orthorhombic CdHgSeTe (001) surface (space group I212121) by r²SCAN+rVV10 => ionization potential 5.70 eV